| Crystal | Space group | System | Theory | Remark | Result |
|---|---|---|---|---|---|
| gaseous W(C2H4)(CO)5⁻ | - | doublet, in loosely held pieces, anion of: pentacarbonyl(ethylene)tungsten | ωB97X-D3(BJ) | - | zero-point energy 2.496 eV |
| tetragonal PbTiO3 | - | Pt interstitial | r2SCAN | this charge state isn't settled | distance from the Pt atom to its nearest neighbour, O (charge +4) 2.03 Å |
| a-InGaZnO4 (cooling rate 270 K/ps) | - | O atom (bonded to 1 In and 3 Zn; 2.69 Å from the defect) at an O vacancy with one H 2.3 Å away (charge -1; as H on metal; the missing O was bonded to 2 In and 2 Zn; the metals nearest to the vacant site are Zn at 1.6 Å, In at 1.8 Å, Zn at 1.9 Å, In at 2.3 Å and Ga at 3.4 Å) | r2SCAN | not checked against measurements; a learned potential made the glass; it may ionize in a larger cell; metals trap two of the electrons, and in HSE06 such forms are almost never as stable as charge +1; without the cell's charged background, about 0.2 eV higher per unit of positive charge; with the core hole its sign may differ | initial-state O 1s binding-energy shift (relative to its element's mean in the defect-free film) -0.12 eV; initial-state O 1s binding-energy shift (relative to the same atom without the defect) -0.25 eV |
| substitutional Si on the C site near the interface of nitrided SiO2 on 4H-SiC(11-20) | - | 6.8 Å into the 4H-SiC from interface 2, at a site bonded to 4 Si | HSE06 | one site in one model; this method missed its lab check | isotropic Si-29 hyperfine coupling of the atom with the most spin (charge state +1) -3.1 MHz |
| amorphous In-Zn oxide (In:Zn = 2:1) | - | O atom (bonded to 4 In at 2.11 to 2.30 Å), defect-free, quenched sample 3 | HSE06 on r2SCAN geometries | such values missed their lab check; a learned potential made the glass | quadrupole coupling C_Q of ¹⁷O 2.02 MHz |
| θ-Al2O3 | C2/m | vacancy on the Al sublattice, on the Al site with 4 O neighbours at a mean 1.77 Å, net spin 2 μB at charge +1 and 3 μB at charge 0 | HSE06 | the spin is unsure; one vibration describes it poorly; from an extrapolated curve; such values missed their lab check | Huang Rhys factor (charge 0, from the geometry of charge +1) 130 |
| La/V co-substituted Pca2₁ ZrO2 (La on 3.12% of cation sites, V on 3.12% of cation sites) | - | stress-free, one quasi-random Zr30LaVO64 cell, uniform polarization reversal with the polar and spacer layers swapping roles | HSE06 on r2SCAN+rVV10 geometries | not checked against measurements | switching barrier 23.3 meV per formula unit |
| wurtzite ZnO | - | N incorporated on the O sublattice, charge +1, 2 unpaired electrons, no free-carrier scattering, 1e20 defects/cm³ | r2SCAN + T-matrix and Boltzmann transport | this method missed its lab check on dopants that give free carriers; the defect's scattering is probably a little low; leaves out scattering by the defect's spin or reorientation; sensitive to a small gap between the defect's levels | mean phonon-defect scattering rate from the force-constant change alone (1.5 THz) 10 ns⁻¹; mean phonon-defect scattering rate from the force-constant change alone (2 THz) 40 ns⁻¹; mean phonon-defect scattering rate from the force-constant change alone (3 THz) 39 ns⁻¹; mean phonon-defect scattering rate from the force-constant change alone (4 THz) 29 ns⁻¹ |
| Al(CH2CHCH2)(CH3)2 adsorbed on Al-terminated NiAl(100) | - | - | r2SCAN+rVV10//rev-vdW-DF2 | the same calculation in rev-vdW-DF2 missed its lab check | adsorption energy (negative if bound) -2.80 eV; formation energy (against Al(s), CH4(g) and H2(g)) 2.24 eV |
| Hf0.25Zr0.75O2 with the monoclinic P21/c structure, Ba acceptors on 3.12% of the cation sublattice, O-site vacancies (1.56%) providing charge compensation | - | stress-free, one quasi-random Zr24Hf7BaO63 cell | r2SCAN | not checked against measurements | shortest edge of the pseudocubic cell 5.143 Å; middle edge of the pseudocubic cell 5.247 Å; longest edge of the pseudocubic cell 5.324 Å |
| the reactant complex of the gas-phase abstraction Ir(EtCp)(CO)2 + NH2 → Ir(cyclo[C(CH2CH2)CHCHCHCH])(CO)2 + NH3 | - | doublet | ωB97M-V//ωB97X-D3(BJ) | not checked against measurements | enthalpy at 298 K relative to the separated reactants -15.3 kJ/mol |
| bilayer of BiTeCl (Te-Bi-Cl from the bottom) on BiTeCl (Cl-Bi-Te from the bottom) in AcB CbA stacking | - | sites lettered from the bottom, anions in capitals | rev-vdW-DF2 | not checked against measurements | valence band maximum relative to the vacuum above -6.631 eV; conduction band minimum relative to the vacuum above -5.282 eV |
| monoclinic B4C | Cm | Te incorporated on the C sublattice, on the 2a site with 6 B neighbours at a mean 1.74 Å | r2SCAN with HSE06 band edges | such peaks were too low in GaN | emission peak if radiative (hole capture at charge 0) 1.51 eV |
| wurtzite GaN | - | pair made of Si incorporated on the Ga sublattice and Fe incorporated on the Ga sublattice, charge 0, C1 symmetry, atom: the defect's Si, with 4 N as neighbours | r2SCAN | - | on-site force constant (stiffest axis, with all other atoms held) 33.6 eV/Å²; on-site force constant (middle axis, with all other atoms held) 28.7 eV/Å²; on-site force constant (softest axis, with all other atoms held) 27.8 eV/Å² |
| Ta | Im-3m | randomly placed Pd atoms on Ta sites, 12.0 per 100 lattice sites | PBEsol | - | shortest distance from Pd to the nearest Pd 2.79 Å; shortest distance from Pd to the nearest Ta 2.71 Å; shortest distance from Ta to the nearest Ta 2.73 Å |
| β-Si3N4(0001) surface with NH2 and NH densities of 6.0 and 6.0 nm⁻², then with 0.7 nm⁻² of HF added | - | recoil ejection of SiF(NH2) from the surface, kick along the outward normal to the group SiF(NH2) as a whole, which has 2 Si-N bonds to the surface and whose Si lies 1.57 Å below the highest atom, 1.50 nm² cell at 0 K | r2SCAN | - | mean Bader charge of the N bonded to it (before the kick) -2.00 e |